Calculated properties

Task: estimate the DFT-r2SCAN result for K<sub>3</sub>Na<sub>3</sub>Sc<sub>2</sub>In<sub>4</sub>O<sub>12</sub> [C2/m, no. 12].
Answer: modulus of rigidity 61 GPa and elastic modulus 154 GPa

Q: What does DFT-r2SCAN give for AgPd<sub>2</sub>Al<sub>5</sub>O<sub>8</sub>(OH)<sub>2</sub> [P2/m, no. 10]?
A: The modulus of rigidity is 81 GPa and the elastic modulus is 209 GPa.

Task: estimate the DFT-PBEsol result for Tm3O4F [R-3m].
Answer: modulus of rigidity 60 GPa and elastic modulus 161 GPa

Task: estimate the DFT-r2SCAN result for rock-salt RaO.
Answer: modulus of rigidity 32 GPa and elastic modulus 84 GPa

Q: What does DFT-r2SCAN give for Pd<sub>2</sub>CuZn<sub>2</sub>Al [P4/mmm, no. 123]?
A: The modulus of rigidity is 47 GPa and the elastic modulus is 127 GPa.

Task: estimate the DFT-r2SCAN result for Nb<sub>6</sub>PtAl [Pm-3, no. 200].
Answer: modulus of rigidity 85 GPa and elastic modulus 223 GPa

Q: What does DFT-r2SCAN give for BeO [P6<sub>3</sub>mc, no. 186]?
A: The modulus of rigidity is 167 GPa and the elastic modulus is 401 GPa.
When BeO (wurtzite, P63mc) is measured, the shear modulus is 167 GPa and the Young's modulus is 310 GPa (ceramic, 298 K).

Task: estimate the DFT-r2SCAN result for MoO<sub>3</sub> [P2<sub>1</sub>, no. 4].
Answer: modulus of rigidity 42.2 GPa and elastic modulus 88.9 GPa

Task: estimate the r2SCAN+U result for NaPb<sub>2</sub>Zn<sub>2</sub>V<sub>3</sub>O<sub>12</sub> [I4<sub>1</sub>/acd, no. 142].
Answer: modulus of rigidity 43 GPa and elastic modulus 113 GPa

Task: estimate the DFT-r2SCAN result for fluorite-type CoSi<sub>2</sub> [Fm-3m, no. 225].
Answer: modulus of rigidity 80 GPa and elastic modulus 211 GPa
Experiment gives it a Young's modulus of 160 GPa.

Task: estimate the DFT-PBEsol result for Ir<sub>2</sub>HfGa [I4/mmm, no. 139].
Answer: modulus of rigidity 94 GPa and elastic modulus 250 GPa

Task: estimate the DFT-r2SCAN result for Nd<sub>3</sub>ON<sub>2</sub> [P-3m1, no. 164].
Answer: modulus of rigidity 93 GPa and elastic modulus 229 GPa

Q: What does DFT-r2SCAN give for Al<sub>12</sub>W<sub>5</sub>N<sub>13</sub> [I-4m2, no. 119]?
A: The modulus of rigidity is 129 GPa and the elastic modulus is 326 GPa.

Task: estimate the r2SCAN+U result for IrV<sub>3</sub>O<sub>8</sub> [Pmmm, no. 47].
Answer: modulus of rigidity 116 GPa and elastic modulus 303 GPa

Q: What does DFT-r2SCAN give for Li4MgZr15N20 [P4/m]?
A: The modulus of rigidity is 173 GPa and the elastic modulus is 419 GPa.

Q: What does r2SCAN+rVV10 give for IrSiSe3 [P-31m]?
A: The modulus of rigidity is 17 GPa and the elastic modulus is 45 GPa.

Q: What does r2SCAN+rVV10 give for CsSb [Pnma]?
A: The modulus of rigidity is 7 GPa and the elastic modulus is 17 GPa.

Q: What does DFT-r2SCAN give for AlSiP<sub>3</sub> [Pnma, no. 62]?
A: The modulus of rigidity is 68 GPa and the elastic modulus is 164 GPa.

Q: What does DFT-r2SCAN give for LiAl2AsS2 [I-4m2]?
A: The modulus of rigidity is 30 GPa and the elastic modulus is 77 GPa.

Task: estimate the DFT-r2SCAN result for ZnNi<sub>3</sub>O<sub>7</sub> [R-3, no. 148].
Answer: modulus of rigidity 49 GPa and elastic modulus 131 GPa

Task: estimate the r2SCAN+D4 result for Ga2Ge2TeSe [R3m].
Answer: modulus of rigidity 22 GPa and elastic modulus 54 GPa

Task: estimate the r2SCAN+rVV10 result for Cs<sub>4</sub>Pd [Cmcm, no. 63].
Answer: modulus of rigidity 2 GPa and elastic modulus 4 GPa

Task: estimate the DFT-r2SCAN result for SiC [R-3m, no. 166].
Answer: modulus of rigidity 34 GPa and elastic modulus 91 GPa
Experimentally, SiC (phase not stated) has a Young's modulus of 450 GPa (approximate). Experimentally, SiC (α, P63mc) has a shear modulus of 171 GPa.

Q: What does DFT-r2SCAN give for GaZr<sub>6</sub>N<sub>4</sub> [Cmcm, no. 63]?
A: The modulus of rigidity is 106 GPa and the elastic modulus is 269 GPa.